Compound  Symmetry  Functional  Remark  Energy of mixing from LiSbS2 and LiSbSe2 in the P21/m structure [meV/atom]
LiSbSeS  Pm  PW91  doubtful: the cell and its end members may not have kept one structure  9.397
ordered LiSbSe1.5S0.5  Pm  PBE  doubtful: the cell and its end members may not have kept one structure  10.53